Calculated properties

Task: estimate the HSE06 + spin-orbit coupling result for holes in MgNaO<sub>7</sub>P<sub>2</sub>Rb (Cmc2<sub>1</sub>).
Answer: highest power factor over relaxation time (300 K) 16 ×10¹⁰ W/(m K² s), highest power factor over relaxation time (600 K) 19 ×10¹⁰ W/(m K² s) and highest power factor over relaxation time (900 K) 21 ×10¹⁰ W/(m K² s)

Task: estimate the HSE06 + spin-orbit coupling result for electrons in As<sub>4</sub>Ba<sub>2</sub>CaGa<sub>2</sub> (C2/m).
Answer: highest power factor over relaxation time (with a coefficient of at least 100 microvolt per K, 300 K) 10 ×10¹⁰ W/(m K² s)

Q: What does HSE06 + spin-orbit coupling give for electrons in C6H4CuN5 (P-1) (remark: The electrons are so heavy that they may hop rather than move in bands, which the calculation assumes)?
A: The highest power factor over relaxation time (300 K) is 5.9 ×10¹⁰ W/(m K² s), the highest power factor over relaxation time (600 K) is 6.6 ×10¹⁰ W/(m K² s) and the highest power factor over relaxation time (900 K) is 7.2 ×10¹⁰ W/(m K² s).

Task: estimate the r2SCAN + spin-orbit coupling result for electrons in SrTe<sub>2</sub> (I4/mcm) (remark: The undoped crystal's own electrons and holes change the coefficient by 10 μV/K or more up to 10¹⁸ per cm³ at 600 K and up to 10¹⁹ at 900 K, and the second set's often at heavier doping and lower temperature too. Those values hang on the gap, and on giving electrons and holes the same relaxation time. r2SCAN usually makes a gap too narrow. HSE06 gives these bands a gap of 0.84 eV).
Answer: highest power factor over relaxation time (300 K) 50 ×10¹⁰ W/(m K² s), highest power factor over relaxation time (600 K) 120 ×10¹⁰ W/(m K² s) and highest power factor over relaxation time (900 K) 160 ×10¹⁰ W/(m K² s)

Q: What does r2SCAN + spin-orbit coupling give for holes in MgZn3Te4 (I-42m)?
A: The highest power factor over relaxation time (300 K) is 6.2 ×10¹⁰ W/(m K² s), the highest power factor over relaxation time (600 K) is 18 ×10¹⁰ W/(m K² s) and the highest power factor over relaxation time (900 K) is 34 ×10¹⁰ W/(m K² s).

Q: What does r2SCAN + spin-orbit coupling give for holes in ordered BeTe<sub>0.5</sub>Se<sub>0.5</sub> (P-4m2)?
A: The highest power factor over relaxation time (with a coefficient of at least 100 microvolt per K, 300 K) is 4.0 ×10¹⁰ W/(m K² s) and the highest power factor over relaxation time (with a coefficient of at least 100 microvolt per K, 600 K) is 20 ×10¹⁰ W/(m K² s).

Task: estimate the r2SCAN + spin-orbit coupling result for electrons in AlBaO<sub>5</sub>Ta (C2/c).
Answer: highest power factor over relaxation time (300 K) 26 ×10¹⁰ W/(m K² s), highest power factor over relaxation time (600 K) 40 ×10¹⁰ W/(m K² s) and highest power factor over relaxation time (900 K) 51 ×10¹⁰ W/(m K² s)

Q: What does r2SCAN + spin-orbit coupling give for electrons in ordered HgTe<sub>0.75</sub>Se<sub>0.25</sub> (Pmn2<sub>1</sub>) (remark: The undoped crystal's own electrons and holes change the coefficient by 10 μV/K or more up to 10¹⁸ per cm³ at 300 K, up to 10¹⁹ at 600 K and up to 10¹⁹ at 900 K, and the second set's often at heavier doping and lower temperature too. Those values hang on the gap, and on giving electrons and holes the same relaxation time. r2SCAN usually makes a gap too narrow. HSE06 gives these bands no gap)?
A: The highest power factor over relaxation time (300 K) is 1.2 ×10¹⁰ W/(m K² s), the highest power factor over relaxation time (600 K) is 2.9 ×10¹⁰ W/(m K² s) and the highest power factor over relaxation time (900 K) is 6.1 ×10¹⁰ W/(m K² s).

Q: What does r2SCAN + spin-orbit coupling give for electrons in m-B<sub>12</sub>C<sub>2</sub>Mg?
A: The highest power factor over relaxation time (with a coefficient of at least 100 microvolt per K, 300 K) is 6.9 ×10¹⁰ W/(m K² s).

Task: estimate the r2SCAN + spin-orbit coupling result for electrons in Ca2LaTaN4 (Pmn21).
Answer: highest power factor over relaxation time (300 K) 5.5 ×10¹⁰ W/(m K² s), highest power factor over relaxation time (600 K) 17 ×10¹⁰ W/(m K² s) and highest power factor over relaxation time (900 K) 32 ×10¹⁰ W/(m K² s)

Task: estimate the r2SCAN + spin-orbit coupling result for electrons in Ba<sub>2</sub>Bi<sub>2</sub>O<sub>5</sub> (P2<sub>1</sub>/c).
Answer: highest power factor over relaxation time (300 K) 3.3 ×10¹⁰ W/(m K² s), highest power factor over relaxation time (600 K) 8.7 ×10¹⁰ W/(m K² s) and highest power factor over relaxation time (900 K) 14 ×10¹⁰ W/(m K² s)

Task: estimate the r2SCAN + spin-orbit coupling result for electrons in w-InN (remark: The undoped crystal's own electrons and holes change the coefficient by 10 μV/K or more up to 10¹⁸ per cm³ at 600 K and up to 10¹⁹ at 900 K, and the second set's often at heavier doping and lower temperature too. Those values hang on the gap, and on giving electrons and holes the same relaxation time. r2SCAN usually makes a gap too narrow. HSE06 gives these bands a gap of 0.68 eV).
Answer: highest power factor over relaxation time (with a coefficient of at least 100 microvolt per K, 300 K) 0.39 ×10¹⁰ W/(m K² s)